First-principles data

Crystal	Symmetry	Case	Theory	Remark	Result
(100)-oriented Ni6PtZn2 surface	#12	11.3-Å-thick slab	HISS	-	theoretical bandgap energy 0.00 eV
AlCuPt2	#47	Ag_Cu defect, 1 of 8 replaced	HSE06	-	energy of substitution 0.82 eV
(11-20)-oriented AgRu surface	#166	8.1-Å-thick slab	GGA-PBEsol	-	theoretical bandgap energy 0.00 eV
MgS2Zn	#115	biaxially strained by +1.5% in the (001) plane	evGW@r²SCAN	-	theoretical widest band gap in the vicinity of the Fermi level 4.575 eV; theoretical ε(lowest unoccupied) − ε(highest occupied) 4.575 eV
MgCd2Hg2Te5	R3m	(11-20) surface, 4.6 Å film	HSE06	-	CBM depth below vacuum 3.26 eV
AsCuZr4	#124	Pd_Cu defect, 1 of 4 replaced	SevenNet-l3i5 (machine-learned potential)	-	energy of substitution -1.02 eV
Pt2Cu13	P-1	-	PET-OMAD-S (machine-learned potential)	-	ΔH_f -0.07 eV atom⁻¹
In2S3	R-3c	Ir substituting for In, 1 in 12	r²SCAN	-	a 6.555 Å; lattice parameter c 17.54 Å; avg. dopant–NN distance (6 neighbors) 2.407 Å; relative variation of the volume per atom -2.466 %
(10-10)-oriented In3Sb2 surface	#164	4.2-Å-thick slab	r²SCAN+SOC	-	workfunction 4.20 eV
Cl6K2Tc	-	film, in (111) orientation,, thickness ≈ 11 Å	r²SCAN	-	density of states N(E) averaged over approximately E_F ± 0.2 eV 1.366 states/eV per atom
2H-MoSSe	-	2D slab, 3-layer slab	LDA	doubtful	CBM depth below vacuum 5.91 eV
wolframite-type InO4V	#13	Te_In defect, 1 of 4 replaced	DD-r²SCANH	-	theoretical ε(lowest unoccupied) − ε(highest occupied) 2.253 eV; total spin magnetic moment of the cell 1 μB; highest spin moment of any atom 0.815 μB
AgAl10Cu2Pt3	#38	-	r²SCAN	doubtful	mixing energy relative to Ag2CuAl5 and Pt2CuAl5 in the Cmmm structure 2.558 meV/atom
CdMg2SSe3Zn	#8	-	GGA-PBEsol	-	volume 24.8 Å³ per atom
Ge2Pt7Zr	#69	Cu_Pt defect (10-fold site), 1 of 21 replaced	vdW-DF2	-	density of states N(E) averaged over approximately E_F ± 0.4 eV 0.306 states/eV per atom
As4BrCa8ClI2	#10	-	LDA	doubtful: it includes the strain energy of another functional's geometry	ΔH_f -1.75 eV atom⁻¹
SrAg3Ga	I4mm	(100) surface, 4.7 Å film	HSE06	-	workfunction 3.33 eV
Al5NiRh6	#65	-	GGA-PBEsol	-	a 4.188 Å; unit-cell parameter b 12.56 Å; lattice parameter c 5.911 Å; theoretical density 8.664 g/cc; avg. NN distance r_NN 2.547 Å; shortest interatomic contact 2.528 Å
Ge2NbO8Y	#119	Bi_Ge defect (site 1 of 2), 1 of 6 replaced	SOGGA	doubtful	energy of substitution 4.34 eV
F6GaIn	#148	-	GGA-PBEsol	without LO-TO splitting	highest Γ-point phonon frequency 610 cm-1
CuK2NbS4	#70	-	GW (G0W0@r²SCAN)	-	theoretical widest band gap in the vicinity of the Fermi level 3.444 eV; theoretical ε(lowest unoccupied) − ε(highest occupied) 3.444 eV
K2SbTe4Y	#10	neutral Va_Y defect, 32-atom supercell, referenced to the pure elements	MACE-MPA-0 (machine-learned potential)	-	defect formation energy 5.54 eV
Zr3TiSe8	R-3m	sheet, 1 layer	rev-vdW-DF2	doubtful: it includes the strain energy of another functional's geometry	ΔH_f -1.21 eV atom⁻¹
Cr2FeNRh	#123	neutral Va_Fe defect, 30-atom simulation cell	GGA-PBEsol	doubtful	density of states N(E) averaged over approximately E_F ± 0.4 eV 1.079 states/eV per atom; near-E_F spin polarization -3.07 %; total spin magnetic moment of the cell 2.134 μB; highest spin moment of any atom 1.471 μB
RuRh3	P4/mmm	-	GGA-PBEsol	-	density of states N(E) averaged over approximately E_F ± 0.2 eV 1.170 states/eV per atom; ⟨v_F⟩ 4.991 10⁵ m/s
Cs2O3Sn2	#166	neutral Va_Cs defect (site 1 of 2), 28-atom supercell, referenced to the pure elements	LDA	doubtful: it includes the strain energy of another functional's geometry	defect formation energy 2.88 eV
Ir3Ru	#123	Cu_Ir defect (next to 8 Ir and 4 Ru), 1 of 24 replaced	HSE06	-	density of states N(E) averaged over approximately E_F ± 0.4 eV 0.702 states/eV per atom
Al4CO4	#36	-	M06-SX	-	theoretical widest band gap in the vicinity of the Fermi level 5.331 eV; theoretical ε(lowest unoccupied) − ε(highest occupied) 5.331 eV
Mo2Nb2P7Ta3	#156	neutral Va_P defect (site 6 of 7), 42-atom supercell, referenced to the pure elements	vdW-DF3-opt1	doubtful: it includes the strain energy of another functional's geometry	defect formation energy 4.42 eV
(110)-oriented NiZn3Zr4 surface	#123	9.2-Å-thick slab	HSE06	-	workfunction 4.09 eV
(11-20)-oriented Cs3F6Ga surface	#148	10.1-Å-thick slab	HSE06	-	avg. NN distance r_NN 2.210 Å; slab thickness d between the centres of the outermost atoms 9.194 Å; shortest interatomic contact 1.863 Å
AgAsLi2SSe3	#8	-	HSE06	-	theoretical bandgap energy 2.07 eV